Compound; Symmetry; System; Functional; Remark; Result
Al2NP; R3m; at the lattice parameters of Ga2NP; hybrid DFT (HSE06); -; calculated electronic band gap 0.4 eV
RbCsHg2As2; P-3m1; -; hybrid DFT (HSE06); without LO-TO splitting; top zone-centre optical mode 143 cm^-1
zinc silicon nitride (ZnSiN2); R3m; at 3 GPa; CAM-B3LYP; -; calculated Eg (direct) 5.475 eV
Au3SF2; Immm; -; vdW-DF2; -; softest optical mode frequency at q = 0 (negative if unstable) -87.10 cm^-1